Crystal; Space group; Case; Theory; G-modulus [GPa]; Young modulus [GPa]
Tl4TiSe4; No. 14; -; r2SCAN+rVV10; 9; 24
Y2CoIn8; No. 123; -; r²SCAN; 34.4; 88
Y2TlN; No. 194; -; r²SCAN; 53; 133
LiB2F7; No. 2; -; r²SCAN; 13; 29
PtUO4; No. 14; -; r²SCAN; 42; 113
CaRhSi; No. 129; without spin polarization; r²SCAN; 53; 129
KTiVO5; No. 14; -; r2SCAN+rVV10; 41; 105
EuZn2P2; P-3m1; -; r²SCAN; 47.1; 116